| formula | case | theory | remark | adsorption free energy in the harmonic approximation at 200 °C and 10 Pa [eV] | adsorption free energy in the harmonic approximation at 300 °C and 10 Pa [eV] | adsorption free energy in the harmonic approximation at 400 °C and 10 Pa [eV] |
|---|---|---|---|---|---|---|
| CH3CH(CH3)NH2 adsorbate on CoSi2(111), Si-terminated | - | RPBE//rev-vdW-DF2 | the same calculation in rev-vdW-DF2 missed its lab check on binding energies | 0.83 | 1.08 | 1.33 |
| cod adsorbed on Si-terminated PtSi(011) (axes b < a < c) | cod: 1,5-cyclooctadiene | RPBE//rev-vdW-DF2 | the same calculation in rev-vdW-DF2 missed its lab check on binding energies | 0.41 | 0.70 | 0.99 |
| HMe-amd adsorbed on Ni/Si-terminated NiSi(111) | HMe-amd: N,N'-dimethylacetamidine | r2SCAN+rVV10//rev-vdW-DF2 | the same calculation in rev-vdW-DF2 missed its lab check on binding energies | -1.25 | -0.93 | -0.61 |
| BH2Cl adsorbed on the Mo(110) surface | - | r2SCAN+rVV10//rev-vdW-DF2 | the same calculation in rev-vdW-DF2 missed its lab check on binding energies | -1.69 | -1.43 | -1.16 |
| Ru(C6H6)(chd) adsorbed on Ru(0001) | chd: 1,3-cyclohexadiene | optB88-vdW//rev-vdW-DF2 | the same calculation in rev-vdW-DF2 missed its lab check on binding energies | -0.34 | -0.07 | 0.20 |
| W(C6H6)2 adsorbed on the W(110) surface | - | optB88-vdW//rev-vdW-DF2 | the same calculation in rev-vdW-DF2 missed its lab check on binding energies | -0.58 | -0.33 | -0.09 |
| SiCl3CH3 adsorbed on Co/Si-terminated CoSi(100) | - | optB88-vdW//rev-vdW-DF2 | the same calculation in rev-vdW-DF2 missed its lab check on binding energies; an adsorbed state has a lower form, perhaps behind a barrier | 0.48 | 0.73 | 0.97 |
| HI on tetragonal MoSi2(112) with Si termination | - | optB88-vdW//rev-vdW-DF2 | the same calculation in rev-vdW-DF2 missed its lab check on binding energies; some starts fell apart, so it may be short-lived | 0.67 | 0.88 | 1.09 |
| Al(CH3CH(CH2)CH3)I2 adsorbed on Al-terminated Al3Ta(110) | - | optB88-vdW//rev-vdW-DF2 | the same calculation in rev-vdW-DF2 missed its lab check on binding energies | -0.89 | -0.60 | -0.31 |
| AlHF2 adsorbate on Al3Ti(110), Al-terminated | - | RPBE//rev-vdW-DF2 | the same calculation in rev-vdW-DF2 missed its lab check on binding energies | -0.02 | 0.24 | 0.49 |
| SiHI3 adsorbed on the Cu(111) surface | - | r2SCAN+rVV10//rev-vdW-DF2 | the same calculation in rev-vdW-DF2 missed its lab check on binding energies; some starts fell apart, so it may be short-lived | 0.13 | 0.38 | 0.64 |
| NiCl2 adsorbed at the Ni-terminated (100) face of δ-Ni2Si, with axes b < a < c | - | RPBE//rev-vdW-DF2 | the same calculation in rev-vdW-DF2 missed its lab check on binding energies | -1.44 | -1.17 | -0.91 |
| N2 adsorbed on Al/Sc-terminated Al3Sc(111) | - | optB88-vdW//rev-vdW-DF2 | the same calculation in rev-vdW-DF2 missed its lab check on binding energies | 0.18 | 0.44 | 0.70 |
| AlH(CH3)F adsorbate on RuAl(100), Al-terminated | - | r2SCAN+rVV10//rev-vdW-DF2 | the same calculation in rev-vdW-DF2 missed its lab check on binding energies | -1.22 | -0.94 | -0.66 |
| I2 adsorbed on the Al-terminated (110) surface of γ-TiAl | - | r2SCAN+rVV10//rev-vdW-DF2 | the same calculation in rev-vdW-DF2 missed its lab check on binding energies; the slab's lower magnetic state isn't used | -0.17 | 0.06 | 0.28 |
| CH2CHCCH adsorbed on Ir(211) | - | rev-vdW-DF2 | this method missed its lab check on binding energies | -2.74 | -2.42 | -2.11 |